Computed values

With r2SCAN molecular dynamics, we obtain for one impact of a neutral 25 eV Ar atom on (100) face of Si0.5Ge0.5 with a dimer reconstruction of 2×1 periodicity and one chemisorbed chlorine per dimer atom (incident along the normal, aimed at a point 0.1 Å from the highest atom, which is Cl, on a line that passes 0.10 Å from Cl 2.0 Å above the top and 0.75 Å from Ge at the top, slab at 0 K, depths below the host's highest atom, negative above it) (remark: one trajectory, not a mean) a kinetic energy of the substrate at t = 63.9 fs of 17.88 eV, a kinetic energy of the substrate at t = 87.5 fs of 11.68 eV, a kinetic energy of the substrate at t = 129.2 fs of 8.56 eV and a kinetic energy of the substrate at t = 465.2 fs of 6.47 eV.
Calculations on the reaction Mo(CH3NCH2)(N(CH3)2)* → Mo(N(CH3)2)* + CH3NCH2* on Mo/N-terminated β-Mo2N(001) with r2SCAN+rVV10//rev-vdW-DF2 (remark: the same calculation in rev-vdW-DF2 missed its lab check; the saddle has no imaginary mode on a rigid slab) yield an activation energy from the adsorbed reactant of 1.31 eV.
Calculations on the reaction Ru(CO)(N2)(g) + e⁻ → Ru(N2)(g) + CO⁺(g) + 2e⁻ with ωB97M-V//ωB97X-D3(BJ) (remark: not checked against measurements) yield a 0 K thermochemical threshold energy of 16.30 eV.
Calculations on an O vacancy holding two H in amorphous In-Ga-Zn oxide (In:Ga:Zn = 1:1:4) with HISS (remark: a learned potential made the glass; not checked against measurements) yield a standard deviation of the (+2/0) charge transition level over sites of 0.22 eV and a spread (1σ) of the +2/0 defect transition level over sites, once any downhill hop has occurred in each charge state of 0.21 eV.
Calculations on Pd2Ga (Pnma) (r2SCAN structure, axes b < a < c) with hybrid DFT (HSE06) yield a specific Sharvin conductance, (111) plane of 0.591 ×10¹⁵ S/m².
Calculations on trisilylamine adsorbed on bare rutile SnO2(110) (coverage 0.78 per nm², intact) with rev-vdW-DF2//r2SCAN+rVV10 (remark: not checked against measurements; depends on the slab's thickness; at best metastable, as a reacted form is lower in r2SCAN+rVV10) yield an E_ads (negative for stable adsorption) of -1.34 eV.
Calculations on the aqueous conversion of [Fe(NH2OH)3(H2O)3]³⁺ (octahedral, sextet, ligand bound by 3 O on N, protonated at amine N ×3) to [Fe(NH2OH)3(H2O)3]³⁺ (octahedral, doublet, ligand bound by 3 O on N, protonated at amine N ×3) (ligand, in any protonation state: hydroxylamine) with ωB97M-V/SMD//B3LYP-D4 with no outer waters (remark: not checked against measurements) yield a ΔG⦵ at 25 °C of 63.7 kJ mol⁻¹.
Calculations on the reaction HCOOH* + Br* → HCOO* + HBr* on Mo(110) with rev-vdW-DF2 (remark: not checked against measurements) yield a ΔEr (each adsorbed species calculated separately) of 1.42 eV.
Calculations on an O atom (bonded to 4 In; 2.46 Å from the defect) at an O vacancy holding one H (charge -1; as H on metal; the missing O was bonded to 3 In and 1 Zn; nearest metals Zn at 1.8 Å, In at 1.8 Å, In at 2.2 Å, Zn at 2.9 Å and In at 3.2 Å) in amorphous In-Zn-O with In:Zn = 2:1 with HSE06 on r2SCAN geometries (remark: such values missed their lab check; a learned potential made the glass; it may ionize in a larger cell; metals trap two of the electrons, and in HSE06 such forms are almost never as stable as charge +1) yield a NQCC C_Q for ¹⁷O of 2.84 MHz.
Calculations on the reaction P-O + NH3 → P-NH2 + H-O of one molecule with one P-O bond in P-doped amorphous SiO2 (PSG) with eight Si atoms for every P atom (simulation cell Si32P4O74) (mean over 3 typical bonds) with rev-vdW-DF2 on r2SCAN+rVV10 geometries (remark: the same calculation in r2SCAN+rVV10 missed its lab check on reaction energies; the glass is a bond-switching model) yield a reaction energy relative to the gas-phase molecule and the pristine glass (negative = exothermic) of 0.34 eV.
With r2SCAN + a Boltzmann size-effect model, we obtain for hexagonal lutetium rhodium boride (LuRh3B2) (P6/mmm) ((11-20) top surface, current in that plane and perpendicular to [0001], single crystal with fully diffuse surfaces) (remark: not checked against measurements; its bulk resistivity comes from a calculation that missed its lab check) a ρ(295 K) of a square wire, w = h = 5 nm of 173 μΩ-cm, a ρ(295 K) of a square wire, w = h = 10 nm of 131 μΩ-cm and a ρ(295 K) of a square wire, w = h = 20 nm of 109 μΩ-cm.
With r2SCAN+rVV10, we obtain for MoO2Cl2 adsorbed on clean Ir(111) (1.02 nm² cell) (remark: the adsorbed molecule has a nearly broken bond) a minimum interatomic distance between Mo of the adsorbed molecule and Ir of the substrate surface of 2.45 Å, a minimum interatomic distance between Cl of the adsorbed molecule and Ir of the substrate surface of 2.38 Å, a minimum interatomic distance between O of the adsorbed molecule and Ir of the substrate surface of 2.05 Å, an adsorption-induced elongation of the molecule's longest-stretched Mo-Cl bond of 21 % and a net Bader charge of the adsorbed molecule of -0.43 e.
Calculations on CsCl-type LuPd (Pm-3m) with DFT (r2SCAN) (remark: not checked against measurements) yield an open Fermi surface sheets as a percentage of total Fermi surface area of 85 % and a closed electron pocket share of the Fermi surface area of 15 %.
With B2GP-PLYP-D3(BJ)//ωB97X-D3(BJ), we obtain for the gas-phase dissociation AgCl(CNMe) → Ag(CNMe) + Cl (CNMe: methyl isocyanide) (remark: not checked against measurements) a D_0 of 4.54 eV.
With HSE06 on r2SCAN+rVV10 geometries, we obtain for the 180° domain wall on the (10-10) plane in wurtzite Al0.574Mg0.213Zr0.213N (the zigzag inversion boundary IDB*, one random arrangement of 216 sites) (remark: not checked against measurements) a domain wall energy per unit area of 165 mJ/m².
With r2SCAN on r2SCAN+rVV10 geometries, we obtain for a substrate-free ZrO2 film 8 cation layers thick, cut parallel to the (100) plane of the tetragonal P42/nmc crystal (indexed on a 3.6 × 3.6 × 5.2 Å cell, with 4 H2O taken up on each face per 37 Å² cell) (remark: not checked against measurements) an energy above the monoclinic bulk (space group P21/c), with H2O referenced to the free molecule at 0 K of -65.1 meV per cation and a ΔE_bulk of the parent phase relative to the m-phase (P21/c) of 79.8 meV per cation.
With DFT (r2SCAN), we obtain for an O atom (neighbours Ga at 1.92 Å (which has 4 O), Ga at 1.94 Å (4 O), In at 2.34 Å (5 O), In at 2.38 Å (6 O); 3.14 Å from the defect) at an O vacancy holding two H (charge +1; as H2; the missing O was bonded to 1 In, 1 Ga and 1 Zn; nearest metals Ga at 2.0 Å, Zn at 2.0 Å, In at 2.9 Å, Ga at 3.1 Å and Ga at 3.2 Å) in amorphous multicomponent oxide with In, Ga and Zn cations in a mole ratio of 1:2:1 (remark: not checked against measurements; a learned potential made the glass; this form is never the stable one in HSE06) an A_iso(¹⁷O) of -30.2 MHz, a smallest-magnitude principal value of the ¹⁷O hyperfine tensor of -20.7 MHz, a principal value of A(¹⁷O) with the second-largest magnitude of -20.9 MHz and a ¹⁷O hyperfine coupling Azz (largest-magnitude principal value) of -48.9 MHz.
With DFT (r2SCAN), we obtain for the jump of one matrix silicon atom into an adjacent vacant silicon site in tetragonal pentatungsten trisilicide (W5Si3) (I4/mcm) (3.33 Å jump with fractional vector -0.16, -0.16, -0.5, from the 8h Si site to an equivalent one) (remark: not checked against measurements) a migration barrier of 2.78 eV.
With LAK on r2SCAN geometries, we obtain for an O atom (bonded to 2 In and 2 Zn; 3.27 Å from the defect) at an O vacancy holding one H (charge -1; as H on metal; the missing O was bonded to 2 In and 1 Zn; nearest metals In at 1.6 Å, In at 2.1 Å, In at 2.2 Å, Zn at 2.6 Å and Zn at 3.1 Å) in amorphous In-Ga-Zn oxide (In:Ga:Zn = 3:1:1) (remark: such values missed their lab check; a learned potential made the glass; it may ionize in a larger cell; metals trap two of the electrons, and in HSE06 such forms are almost never as stable as charge +1) a NQCC C_Q for ¹⁷O of -2.42 MHz.
With optB88-vdW//r2SCAN+rVV10, we obtain for the reaction [C4H7O2]* + Ru(EtCp)2 → EtCp* + [C4H7O2]Ru(EtCp) (Ru(EtCp)2 = bis(ethylcyclopentadienyl)ruthenium) at a full inhibitor layer of butanoic acid (bound by nPrCOOH + OH* → C4H7O2* + H2O; 0.7 per nm²) on methylated a-SiO2 representing SiOCH, with surface densities of 2.8 nm⁻² for Si-CH3 and 1.4 nm⁻² for OH (1.45 nm² cell) (remark: not checked against measurements; one patch of a glass that a learned potential made; the slab may have a lower form) a net reaction energy with reactants and products at infinite separation of 2.71 eV.
Calculations on the reaction [C6H6N]* + W(CO)6 → [C6H6N]W(CO)5* + CO at a full inhibitor layer of aniline (bound by aniline + OH* → C6H6N* + H2O; 4.5 per nm²), less one molecule per cell, on a-Al2O3 with a surface OH coverage of 7.2 per nm² (1.11 nm² cell, gas at 10 Pa) with transition-state theory on rev-vdW-DF2//r2SCAN+rVV10 (remark: not checked against measurements; one patch of a glass that a learned potential made; the slab has a lower form; with estimated vibrations) yield a log₁₀ of the net reaction rate per surface site (s⁻¹) at 150 °C, side reactions ignored of -20.6, a log₁₀ of the net reaction rate per surface site (s⁻¹) at 250 °C, side reactions ignored of -16.8 and a log₁₀ of the net reaction rate per surface site (s⁻¹) at 350 °C, side reactions ignored of -14.2.
With DFT (r2SCAN), we obtain for C_In at the inversion domain boundary with the IDB* structure on the (10-10) plane in hexagonal indium nitride (InN) (P6_3mc) (charge +1) (remark: not checked against measurements) a ΔE_seg (site adjacent to the fault plane, nearest position, negative = segregation favored) of -0.229 eV.
Calculations on polar orthorhombic (Pca21) HfO2 with Nb on 12.5% of the cation sites and N on 6.25% of the anion sites (stress-free, one quasi-random Hf28Nb4O60N4 cell, uniform polarization reversal through the tetragonal structure) with DFT (LDA) (remark: the same calculation in r2SCAN+rVV10 missed its lab check; the tetragonal structure is distorted; real films switch at far lower fields) yield a theoretical intrinsic coercivity from the steepest slope of the polarization-reversal path, forward of 18.1 MV/cm and an intrinsic Ec from the steepest slope of the path (backward) of 18.3 MV/cm.
Calculations on a Cl atom (bonded to 3 Ru of the surface) of reacted ClF3 (split into Cl (on Ru) and 3 × F (on Ru)) on (2×2)-O_hcp/Ru(0001) at θ_O = 0.25 (coverage 0.99 per nm²) with r2SCAN+rVV10 (remark: other products may be lower) yield a Cl–Ru bond length to the surface of 2.44 Å and a height along the surface normal, measured from the adsorbate-free slab's topmost heavy atom of 0.8 Å.